First-principles data

With one-shot HSE06 on r2SCAN+rVV10 orbitals and geometries, we obtain for a slab model of the monoclinic Hf0.5Zr0.5O2 (101) surface (P21/c, free-standing, 5 cation layers) (alternating Hf/Zr atomic layers, clean surfaces) (remark: not checked against measurements; the k-mesh can miss a band edge) an electron affinity Eea of the termination with the higher vacuum energy, using the bulk conduction band edge of 2.58 eV and an E_vac − E_CBM(bulk) at the face with the lower vacuum level of 1.89 eV.